MoIrGe (Imma) by hybrid DFT (HSE06) → formation energy per atom -0.12 eV atom⁻¹
PoAlGaSe4 (I-4, tetragonal) by DFT (r2SCAN) → formation energy per atom -0.66 eV atom⁻¹